Computed values

Q: What does r²SCAN give for Mn3Co2Ge5 (C2)?
A: The density is 7.52 g/cc, the decomposition energy ΔE_d (compound minus competing phases) is 154 meV/atom, the cohesive energy of the solid is 3.88 eV/atom and the DOS at E_F is 0.39 per eV per atom.